{"formula": "Ag3PSe4", "sg": "Pmn21", "case": "-3% biaxial strain in the (001) plane", "xc": "DFT (PBEsol)", "mean electron mass [m_e]": 0.15}
{"formula": "BaS4Ti", "sg": "C2/c", "case": "(100) in-plane biaxial strain of -2%", "xc": "r2SCAN meta-GGA", "volume [Å³/atom]": 27.2}
{"formula": "diniobium nitride (Nb2N)", "sg": "I41/amd", "xc": "r2SCAN meta-GGA", "density of states within about 0.2 eV of the Fermi level [states/eV per atom]": 0.448}
{"formula": "PtRh5TaTi", "sg": "Pmm2", "xc": "BLYP", "energy of formation [eV/atom]": -0.67}